Simulation summary

When the O$_{C}$-S$_{C}$ complex in cubic diamond (C) (charge +1, spin 1/2, about Cs symmetry, nucleus: S with 3 C at 1.68 to 1.72 Å, part of the defect, 2.71 Å from the atom with the most spin) is calculated with HSE (remark: the isotropic part lacks core polarization), the isotropic ³³S hyperfine constant is 26.1 MHz and the dipolar part T of the ³³S hyperfine tensor (A∥ = A$_{iso}$ + 2T) is 2.14 MHz.
When the Mg$_{Hf}$-S$_{O}$ complex in monoclinic HfO$_2$ (space group P2$_1$/c) (charge +1, spin 1/2, on the O site with 3 Hf at a mean 2.08 Å, about C1 symmetry, nucleus: S with 1 O at 1.61 Å, 1 Mg at 2.43 Å and 2 Hf at 2.70 to 2.95 Å, part of the defect and with the most spin) is calculated with HSE (remark: this charge is never the stable one; the isotropic part lacks core polarization), the isotropic ³³S hyperfine constant is 91.3 MHz and the dipolar part T of the ³³S hyperfine tensor (A∥ = A$_{iso}$ + 2T) is 67.2 MHz.
We ran HSE on O on N's site next to S on N's site in wurtzite AlN (space group P63mc) (charge +1, spin 1/2, about C1 symmetry, nucleus: S with 4 Al at 2.21 to 2.28 Å, part of the defect, 2.28 Å from the atom with the most spin) (remark: this charge is never the stable one; the isotropic part lacks core polarization) and found that its isotropic ³³S hyperfine constant is -0.80 MHz and its dipolar part T of the ³³S hyperfine tensor (A∥ = A$_{iso}$ + 2T) is 0.04 MHz.